{"formula": "cubic SnC7", "sg": "P-43m", "case": "Sb(Sn), 1 in 4", "xc": "r2SCAN", "substitution energy E_sub [eV]": 1.42}
{"formula": "monoclinic Ga7AsSb6", "sg": "Cm", "case": "Sn(Sb) (site 3 of 6), 1 in 18", "xc": "r2SCAN", "substitution energy E_sub [eV]": 0.86}
{"formula": "trigonal Mg3O2Se", "sg": "P-3m1", "case": "P(O), 1 in 8", "xc": "SevenNet-0 (machine-learned potential)", "substitution energy E_sub [eV]": 5.16}
{"formula": "orthorhombic barium titanate (BaTiO3)", "sg": "Pmm2", "case": "F(O) (site 2 of 3), under +0.8% of biaxial strain in the (100) plane, 1 in 24", "xc": "PBEsol", "substitution energy E_sub [eV]": -0.52}
{"formula": "Li15Si4", "sg": "I-43d", "case": "As substituting for Si, 1 in 8", "xc": "PET-OMAD-S (machine-learned potential)", "substitution energy E_sub [eV]": -1.84}
{"formula": "orthorhombic ordered Sn0.25Si0.75O2", "sg": "Immm", "case": "Bi(Sn), 1 in 4", "xc": "AM05", "remark": "doubtful: it includes the strain energy of another functional's geometry", "substitution energy E_sub [eV]": 4.46}
{"formula": "CuPt-type GaAs0.5Sb0.5", "case": "Hg(Ga) (next to 3 As and 1 Sb), 1 in 14", "xc": "PBEsol", "substitution energy E_sub [eV]": 0.74}
{"formula": "NaLaScNbO6", "sg": "C2/m", "case": "Ba substituting for La, 1 in 4", "xc": "PET-OMat-S (machine-learned potential)", "substitution energy E_sub [eV]": 3.38}
{"formula": "C", "sg": "Fd-3m", "case": "B substituting for C, 1 in 54", "xc": "r2SCAN", "remark": "doubtful", "substitution energy E_sub [eV]": 1.14}
{"formula": "rhombohedral ordered Mg0.4Zn0.6S", "sg": "R3m", "case": "Li(Mg) (site 2 of 2), 1 in 8", "xc": "AM05", "remark": "doubtful: it includes the strain energy of another functional's geometry", "substitution energy E_sub [eV]": 1.91}
{"formula": "BeF2", "sg": "P6222", "case": "Sb substituting for Be, 1 in 9", "xc": "PBEsol", "remark": "doubtful", "substitution energy E_sub [eV]": 5.46}
{"formula": "face-centered cubic palladium", "case": "Ga(Pd), 1 in 27", "xc": "PBE", "substitution energy E_sub [eV]": -2.11}
{"formula": "W2MoSi6", "sg": "C222", "case": "V substituting for Mo, 1 in 4", "xc": "AM05", "remark": "doubtful: it includes the strain energy of another functional's geometry", "substitution energy E_sub [eV]": -0.28}
{"formula": "trigonal WNbS3Se", "sg": "P3m1", "case": "Mo(Nb), 1 in 4", "xc": "PET-OMat-S (machine-learned potential)", "remark": "doubtful: it includes the strain energy of another functional's geometry", "substitution energy E_sub [eV]": 0.32}
{"formula": "ZrPt3Si4", "sg": "Pm", "case": "As substituting for Si (site 3 of 4), 1 in 16", "xc": "PET-OMat-S (machine-learned potential)", "substitution energy E_sub [eV]": 0.20}
{"formula": "CdH2O2", "case": "F(O) in a sheet, 1 in 14", "xc": "LDA", "remark": "doubtful: it includes the strain energy of another functional's geometry", "substitution energy E_sub [eV]": 0.90}
{"formula": "rhombohedral RuCo3Si4", "sg": "R3", "case": "As(Si) (next to 6 Co, 1 Ru and 6 Si), 1 in 16", "xc": "MACE-MPA-0 (machine-learned potential)", "substitution energy E_sub [eV]": 1.28}
{"formula": "WMoSe2Te2", "sg": "P3m1", "case": "Bi substituting for W, under +2.25% of biaxial strain in the (0001) plane, 1 in 4", "xc": "PBEsol", "remark": "doubtful: it includes the strain energy of another functional's geometry", "substitution energy E_sub [eV]": 3.45}
{"formula": "InGaAl2N4", "sg": "Pm", "case": "Ge substituting for Al (site 2 of 2), 1 in 8", "xc": "PBEsol+D3", "remark": "doubtful: it includes the strain energy of another functional's geometry", "substitution energy E_sub [eV]": 3.51}
{"formula": "monoclinic ordered Ge0.2Si0.8", "sg": "Cm", "case": "Bi(Ge) (site 2 of 2), 1 in 6", "xc": "PBE", "substitution energy E_sub [eV]": 1.49}
{"formula": "coesite (silica)", "case": "Sb(Si) (site 2 of 2), 1 in 8", "xc": "SevenNet-0 (machine-learned potential)", "substitution energy E_sub [eV]": 5.80}
{"formula": "hcp lithium", "sg": "P63/mmc", "case": "Cd(Li), 1 in 48", "xc": "PET-MAD-S 1.6 (machine-learned potential)", "substitution energy E_sub [eV]": -0.77}
{"formula": "trigonal Zn2MgS3", "sg": "P3m1", "case": "Se(S) (site 5 of 6), 1 in 24", "xc": "PBEsol", "substitution energy E_sub [eV]": 0.57}
{"formula": "KNa2AsO4", "sg": "I-42m", "case": "Sn substituting for As, 1 in 4", "xc": "PBEsol", "substitution energy E_sub [eV]": 3.47}